| crystal | space group | system | functional | remark | work function [eV] |
|---|---|---|---|---|---|
| CuAl3 | Pm-3m | (111) surface, 4.5 Å film | DFT (PBEsol) | - | 4.31 |
| Mo1 Nb1 S4 | - | free-standing 2D crystal | HSEsol | doubtful: this k-mesh is coarse for a metal | 6.28 |
| Bi1 Ge1 Te2(112̄0) surface | R3̄m | d_slab = 4.1 Å | DFT (PBEsol) | - | 4.17 |
| Co1 Ge1 Ru1 Si1(110) surface | P4mm | d_slab = 8.8 Å | DFT (PBEsol) | - | 4.82 |